First-principles data

Calculations on Mo2V2S3Te5 [P3m1] with HSE06 hybrid DFT yield a DOS near E<sub>F</sub> (about ±0.4 eV) of 0.120 states/eV per atom, a spin polarisation near the Fermi level of -3.17 % and a largest atomic spin magnetic moment of 1.352 μB. With r2SCAN meta-GGA, we obtain for the lutetium aluminum nitride Lu<sub>3</sub>AlN [Pm-3m, No. 221] a power reflection coefficient at 589 nm of 53.55 %, a refractive index at 589 nm of 3.904, a refractive index at 193 nm of 1.229 and an extinction coefficient k at 193 nm of 1.591.